Simulation summary

Formula  Space group  Method  Reflectance at 450 nm [%]  Reflectance at 550 nm [%]  Reflectance at 633 nm [%]  Reflectance at 650 nm [%]
Ca2Pd2In3  C2/m  r2SCAN meta-GGA  50  57  59  60
Sc4Mg3Pt  P4/mmm  r2SCAN meta-GGA  51  52  53  54